Simulation summary

* wurtzite GaN [P63mc], B on Ga's site next to B on Ga's site, charge +1, C1 symmetry, local vibrational mode: the 9th highest of 13 found about its light atoms, in a phonon gap: DFT-r2SCAN (remark: its lab check passed, but had no case like this; further local modes may be missing) harmonic vibrational wavenumber 442 cm⁻¹, harmonic vibrational wavenumber after ¹¹B → ¹⁰B substitution at both B sites of the defect 446 cm⁻¹
* α-cristobalite SiO2(101) with a single-silanol density of 4.9 nm⁻², loss peak (mostly the O-H stretch of weakly hydrogen-bonded OH bonded to Si) in the infrared difference spectrum (after less before, reacting groups only, field normal to the surface, 20 cm-1 line width) of the step O-SiMe3* + SiCl4 → O-SiCl3* + SiMe3Cl (earlier: SiMe3(NMe2) binds at O-H and loses NMe2 as HNMe2), in-plane cell area of 1.6 nm²: r2SCAN+rVV10 (remark: such values missed their lab check in r2SCAN+rVV10; the product may have lower forms) ω_harm 3696 cm⁻¹
* tetragonal rutile stannic oxide, nearest-neighbor H_i–N_O pair, charge 0, Cs symmetry, local vibrational mode: the 3rd highest of 4, a bend or wag of H across its bond to N: HSE06 at r2SCAN's lattice harmonic vibrational wavenumber 976 cm⁻¹
* H-terminated Ge(100)-(2×1) (one H per dimer atom), band of the symmetric C-H stretch of CH3 bonded to C (one mode per cell) at the reacting site after the step Ge-H* + Hf(NEtMe)4 → Ge-NEtMe* + HfH(NEtMe)3, in-plane cell area of 1.3 nm²: DFT-PBEsol (remark: the product may have lower forms) ω_harm 2950 cm⁻¹
* clean Ru(0001), gain peak (mostly the antisymmetric deformation of CH3 bonded to C) in the infrared difference spectrum (after less before, reacting groups only, field normal to the surface, 20 cm-1 line width) of the step ZnEt2 → ZnEt* + Et*, in-plane cell area of 1.0 nm²: r2SCAN+rVV10 (remark: such values missed their lab check in r2SCAN+rVV10; the product may have lower forms) ω_harm 1462 cm⁻¹
* clean Mo(110), band of the C-H stretch of CH3 bonded to Mo and Si (the 3rd highest in wavenumber of 3 such; one mode per cell) at the reacting site before the step F* + SiMe3* → SiMe3F (earlier: SiMe3F dissociates at its bond to F), in-plane cell area of 1.1 nm²: rev-vdW-DF2 (remark: such values missed their lab check in r2SCAN+rVV10) ω_harm 2526 cm⁻¹
* GaAs(110), with one OH on each top Ga and one H on each top As, band of the antisymmetric deformation of CH3 bonded to Si (6 modes per cell) at the reacting site after the step O-H* + SiMe3(NMe2) → O-SiMe3* + HNMe2, 1.4 nm² cell: DFT-PBEsol (remark: the product may have lower forms) intensity-weighted centroid of the harmonic frequencies 1385 cm⁻¹
* hydroxylated h-La2O3(0001) (10.0 OH nm⁻²), band of the O-H stretch of weakly hydrogen-bonded OH bonded to Hf and two La (one mode per cell) at the reacting site after the step O-H* + O-HfCl3* → (O)2HfCl2* + HCl (earlier: HfCl4 binds at O-H and loses Cl as HCl), in-plane cell area of 1.2 nm²: r2SCAN+rVV10 (remark: such values missed their lab check in r2SCAN+rVV10; one of several forms of this termination; the product may have lower forms) ω_harm 3701 cm⁻¹, harmonic frequency of the deuterated isotopologue (D replacing H) 2694 cm⁻¹
* zinc-blende AlAs [F-43m], C on As's site next to interstitial H, charge -2, C2v symmetry, local vibrational mode: the 3rd highest of 14, a bend or wag of H across its bonds to Al and Al: HSE06 at r2SCAN's lattice harmonic frequency calculated in the 64-atom host supercell with one k-point 807 cm⁻¹
* iridium(111) carrying a quarter monolayer of oxygen in fcc hollows, (2×2), band of the bend of CH bonded to two C and Ru (mixed with the C-C stretch of CH bonded to two C and Ru; the 4th highest in wavenumber of 6 such; 2 modes per cell) at the reacting site after the step RuCp2 → Ru(C5H5)* + C5H5*, in-plane cell area of 1.0 nm²: DFT-PBEsol (remark: such values missed their lab check in r2SCAN+rVV10; the product may have lower forms) intensity-weighted centroid of the harmonic frequencies 986 cm⁻¹
* cubic zinc telluride, nearest-neighbor H_i–H_i pair, charge 0, nearly D2d symmetry, local vibrational mode: the 3rd highest of 4, mainly a rattling of the whole H2 molecule: DFT-r2SCAN harmonic vibrational wavenumber 539 cm⁻¹, harmonic frequency calculated in the 64-atom host supercell with one k-point 533 cm⁻¹, wavenumber ν̃ in the harmonic approximation for ²H on both H sites of the defect 383 cm⁻¹
* cubic yttrium(III) oxide, nearest-neighbor V_O–Si_Y pair, charge +2, C1 symmetry, local vibrational mode: the 3rd highest of 4, mainly a stretch of O-Si: PBEsol at r2SCAN's lattice (remark: its lab check passed, but had no case like this) harmonic vibrational wavenumber 732 cm⁻¹
* monoclinic ZrO2 [P21/c], Mg on Zr's site next to N on O's site, charge +3, at a 3-fold site of O, C1 symmetry, local vibrational mode: the highest of 3: RPBE at r2SCAN's lattice (remark: its lab check passed, but had no case like this) harmonic vibrational wavenumber 1229 cm⁻¹
* otherwise hydrogen-terminated Si(110) surface, band of the bend of SiH bonded to three Si (4 modes per cell) at the reacting site after the step Br* + H* → HBr(g) (at two bonded surface atoms (Ge-Br and Ge-H)), in-plane cell area of 1.3 nm²: rev-vdW-DF2 (remark: the product may have lower forms) intensity-weighted centroid of the harmonic frequencies 603 cm⁻¹
* 4H-silicon carbide [P6_3mc, No. 186], nearest-neighbor N_i–Ti_Si pair, 4H polytype, charge +2, Cs symmetry, local vibrational mode: the only one, mainly a stretch of C-N: RPBE at r2SCAN's lattice harmonic vibrational wavenumber 1508 cm⁻¹
* o-hafnium dioxide [Pca2_1, No. 29], nearest-neighbor H_i–H_i pair, charge -2, C1 symmetry, local vibrational mode: the highest of 6: DFT-r2SCAN harmonic vibrational wavenumber 1702 cm⁻¹, harmonic frequency calculated in the 96-atom host supercell with one k-point 1706 cm⁻¹, wavenumber ν̃ in the harmonic approximation for ²H on both H sites of the defect 1215 cm⁻¹
* β-Si3N4(0001) with 6.0 NH2 and 6.0 NH per nm², band of the symmetric N-H stretch of hydrogen-bonded NH2 bonded to Si (one mode per cell) at the reacting site after the step Ru(dmbd)(CO)3 → Ru(dmbd)(CO)2* + CO (dmbd = 2,3-dimethylbutadiene), 1.5 nm² cell: r2SCAN+rVV10 (remark: such values missed their lab check in r2SCAN+rVV10; the product may have lower forms) ω_harm 3532 cm⁻¹, harmonic frequency of the deuterated isotopologue (D replacing H) 2552 cm⁻¹
* 2H-molybdenum(IV) sulfide, nearest-neighbor Ti_Mo–O_S pair, 2H polytype, at the measured lattice, charge 0, Cs symmetry, local vibrational mode: the 2nd highest of 4: RPBE (remark: may lie within the host's longitudinal optical band) harmonic vibrational wavenumber 475 cm⁻¹
* hydroxyl-covered (0001) face of alpha-Al2O3 with 15.3 bridged OH groups/nm², band of the bend of OH bonded to two Al and Hf (mixed with the bend of OH bonded to two Al; the lower in wavenumber of 2 such; 2 modes per cell) at the reacting site before the step O-H* + (O)2HfCl2* → (O)3HfCl* + HCl (earlier: HfCl4 binds at O-H and loses Cl as HCl, then the grafted group loses Cl as HCl to another O-H), in-plane cell area of 1.4 nm²: rev-vdW-DF2 (remark: such values missed their lab check in r2SCAN+rVV10) intensity-weighted centroid of the harmonic frequencies 746 cm⁻¹
* alpha-stannous oxide [P4/nmm, No. 129], N_O center, charge -1, S4 but nearly D2d symmetry, local vibrational mode: the only one, 2-fold degenerate: DFT-r2SCAN (remark: its lab check passed, but had no case like this) harmonic vibrational wavenumber 568 cm⁻¹, ω_harm (reduced displacement set for functional comparison) 570 cm⁻¹, ν̃_harm (¹⁴N → ¹⁵N at the defect's N) 554 cm⁻¹
* 2H-WS2 [P63/mmc], C on S's site, 2H polytype, at the measured lattice, charge -2, C3v symmetry, local vibrational mode: the 2nd highest of 3: DFT-PBEsol harmonic vibrational wavenumber 609 cm⁻¹
* zinc-blende SiGe [F-43m], Ga on Si's site next to interstitial O, an ordered alloy, charge -1, Cs symmetry, local vibrational mode: the highest of 3, mainly a stretch of Si-O: PBEsol at r2SCAN's lattice harmonic frequency calculated in the 64-atom host supercell with one k-point 955 cm⁻¹
* β-gallia, nearest-neighbor S_O–Mg_Ga pair, charge +3, at a 6-fold site of Ga and a 3-fold site of O, C1 symmetry, local vibrational mode: the highest of 2, mainly a stretch of O-S: HSE06 at r2SCAN's lattice (remark: its lab check passed, but had no case like this; may lie within the host's longitudinal optical band) harmonic vibrational wavenumber 895 cm⁻¹
* clean Al(111), band of the torsion of CH3 bonded to N (3 modes per cell) at the reacting site after the step Hf(NMe2)4 → Hf(NMe2)3* + NMe2*, in-plane cell area of 1.1 nm²: rev-vdW-DF2 (remark: such values missed their lab check in r2SCAN+rVV10; the product may have lower forms) intensity-weighted centroid of the harmonic frequencies 325 cm⁻¹
* adsorbate-free AlN(10-10), band of the umbrella of CH3 bonded to N (mixed with the antisymmetric deformation of CH3 bonded to N; 7 modes per cell) at the reacting site after the step Hf(NMe2)4 → Hf(NMe2)3* + NMe2*, in-plane cell area of 0.9 nm²: DFT-PBEsol (remark: the product may have lower forms) intensity-weighted centroid of the harmonic frequencies 1361 cm⁻¹
* CuAu-type In0.5Ga0.5As, nearest-neighbor V_In–Si_Ga pair, In and Ga in alternate (001) planes (the real alloy is mostly random), charge 0, C1 symmetry, local vibrational mode: the highest of 3: RPBE at r2SCAN's lattice harmonic frequency calculated in the 64-atom host supercell with one k-point 355 cm⁻¹
* amorphous InGaZnO4 with 6.9 OH/nm², band of the O-H stretch of hydrogen-bonded OH bonded to two Zn (one mode per cell) at the reacting site before the step O-H* + O-WF5* → (O)2WF4* + HF (earlier: WF6 binds at O-H and loses F as HF), in-plane cell area of 1.2 nm²: DFT-PBEsol (remark: such values missed their lab check in r2SCAN+rVV10; one small patch, and a learned potential made the glass) ω_harm 3525 cm⁻¹
* rhombohedral lanthanum aluminum oxide, nearest-neighbor V_Al–N_O pair, charge +1, C1 symmetry, local vibrational mode: the 2nd highest of 2, an asymmetric O-N-O stretch: PBEsol at r2SCAN's lattice (remark: its lab check passed, but had no case like this) harmonic vibrational wavenumber 881 cm⁻¹